CCSD(T)//ωB97X-D3(BJ) gives the gas-phase dissociative ionization e⁻ + PO(OH) → PO + OH⁺ + 2 e⁻ (remark: not checked against measurements) a thermodynamic threshold (T = 0 K) of 17.64 eV.
PBE0-D3(BJ)//ωB97X-D3(BJ) gives the gas-phase dissociative electron attachment e⁻ + HfF4(PH3) → HfF4⁻ + PH3 (remark: not checked against measurements) a thermodynamic threshold (T = 0 K) of 0.00 eV.
B2GP-PLYP-D3(BJ)//ωB97X-D3(BJ) predicts that the gas-phase dissociative ionization e⁻ + Si(CF3)Cl3 → SiCl3⁺ + CF3 + 2 e⁻ (remark: not checked against measurements) has a thermodynamic threshold (T = 0 K) of 11.35 eV.
CCSD(T)//ωB97X-D3(BJ) gives the dipolar dissociation (DD) channel e⁻ + CrO₂Cl(NH₂) → Cl⁻ + [CrO₂(NH₂)]⁺ + e⁻ (gas phase) (remark: not checked against measurements; some of this molecule's thresholds have a large triples correction) a thermodynamic threshold (T = 0 K) of 9.06 eV.